monoclinic Sc2TaNbO8 in C2, no. 5
functional: r2SCAN
energy relative to the P2 order with 75% unlike pairs: 43.55 meV/atom